Simulation summary

Task: estimate the r²SCAN+D3(BJ)-ATM result for ZrNbWPd in Immm (+2% uniaxial strain along [010]).
Answer: N(E) within ~0.2 eV of E_F 0.801 states/eV per atom, strain energy E_s 3.225 meV atom⁻¹ and uniaxial tensile stress (negative in compression) 2.902 GPa